First-principles data

La-Sc-Cu compound LaSc2Cu6 in P6/mmm, hexagonal; r²SCAN (remark: metallic, and in good metals electrons carry most of the heat); bulk over shear modulus 3.91; longitudinal sound speed 4.16 km/s; transverse sound speed 1.82 km/s; mean sound speed 2.05 km/s; Debye temperature 237 K; minimum lattice thermal conductivity 0.65 W/(m K)
Ni-Ir compound Ni3Ir in Pm-3m, cubic; r²SCAN; Curie temperature 746 K; mean field temperature 980 K; Curie Weiss temperature 959 K; magnon bandwidth 1180 meV